First-principles data

a-SiO2 (4.1 OH/nm²), band of the rock of CH3 bonded to C (mixed with the rock of CH2 bonded to C and O; the 3rd highest in wavenumber of 3 such; one mode per cell) at the reacting site after the step O-H* + SiMe3(OEt) → O-SiMe2(OEt)* + CH4, 1.5 nm² supercell / PBEsol (remark: such values missed their lab check in r2SCAN+rVV10; one small patch, and a learned potential made the glass; the product may have lower forms) / ν̃_harm: 773 cm^-1